DFT results

RbI2Br4 in Fddd
functional: r2SCAN+rVV10
quadrupole coupling size (I): 2426 MHz
highest NQR line (I): 703 MHz
field gradient Vzz (Br): 41.3 ×10²¹ V/m²
field gradient's asymmetry (Br): 0.57
quadrupole coupling size (Br): 308 MHz
highest NQR line (Br): 162 MHz

NbCoSi in P4/nmm
functional: r2SCAN
quadrupole coupling size (Co): 14.0 MHz
highest NQR line (Co): 3.00 MHz
field gradient Vzz (Si): -0.15 ×10²¹ V/m²
field gradient's asymmetry (Si): 0.00

Na2MnCr2Se6 in C2/m
functional: r2SCAN
quadrupole coupling size (Mn): 9.45 MHz
highest NQR line (Mn): 2.64 MHz
field gradient Vzz (Cr): 0.98 ×10²¹ V/m²
field gradient's asymmetry (Cr): 0.41
quadrupole coupling size (Cr): 3.54 MHz
highest NQR line (Cr): 1.82 MHz

Hf2Zr3Zn in P4/mmm
functional: r2SCAN
quadrupole coupling size (Zn): 5.49 MHz
highest NQR line (Zn): 1.65 MHz